Compound; Space group; System; Functional; Remark; Theoretical bandgap energy [eV]; experiment
tetragonal Ga2CuTe4; P-42m; -; PBEsol; -; 0.0; -
triclinic Al4PdAg3Mg2; P1; -; rMS-RPBEl; -; 0.0; -
HfO2; Fm-3m; on the lattice of NpO2; HSE06; -; 4.8; unstrained HfO2 (monoclinic, P21/c): band gap = 5.8 eV
tetragonal In4LiY5; P4/mmm; +0.8% uniaxial strain along [100]; PBEsol; -; 0.0; -
C10H6Cl2N2S2; P-1; at 2 GPa; DD-r²SCANH; -; 4.3; -
orthorhombic Al4RhCoIr; Amm2; -2% biaxial strain in the (001) plane; BEEF-vdW; -; 0.0; -
trigonal Zn3MgS3Te; P3m1; +6.75% shear strain between [0001] and [1-100]; GLLB-SC; -; 1.0; -
rhombohedral AlGa3AsSb3; R3m; on the lattice of Ga3AlPSb3; PBEsol; -; 0.0; -
cubic ZrFe4Hf; F-43m; -2% uniaxial strain along [001]; HSE06; -; 0.0; -
tetragonal GaCu2AuS4; I-42m; -2% biaxial strain in the (001) plane; PBEsol+DMFT; -; 0.0; -
trigonal MoTiNbSe6; P3m1; -; r²SCAN+rVV10; -; 0.0; -
orthorhombic Cd3MgSe2Te2; Cmmm; -; PBEsol; -; 0.0; -
rhombohedral RuLi2Br6; R-3; -; PBEsol+DMFT; -; 0.0; -
tetragonal PbNi6Ti; P4/mmm; on the lattice of TiNi6Ge; PBEsol; -; 0.0; -
trigonal VTiHfSe6; P3m1; -; PBEsol+DMFT; -; 0.0; -
trigonal Pb2SrN2; P-3m1; -; LDA; -; 0.3; -
orthorhombic Bi2S3; -; -2% uniaxial strain along [001]; vdW-DF-cx; -; 1.3; unstrained Bi2S3 (Pnma): band gap = 1.3 eV (298 K)
orthorhombic CdHg3S4; Amm2; -; B1WC; -; 0.7; -
C6H4F8N2O6; P-1; -; vdW-DF3-opt2; -; 4.3; -
tetragonal TaBa2O4; I4/mmm; +0.8% uniaxial strain along [001]; HSE06; -; 0.0; -
monoclinic LaCO; C2/m; -; PBEsol; -; 2.9; -
trigonal ZrHf3S5Te3; P3m1; +2.4% biaxial strain in the (0001) plane, other dimensions held; HSE06+D3(BJ); -; 0.4; -
PtTeSe; P-3m1; -; r²SCAN; -; 0.0; -
gamma-GeTe; Pnma; at 2 GPa; HSE06; doubtful; 0.3; GeTe (R3m) at ambient pressure: optical gap = 0.8 eV (crystalline, approximate absorption edge, probably Burstein-shifted above the true gap)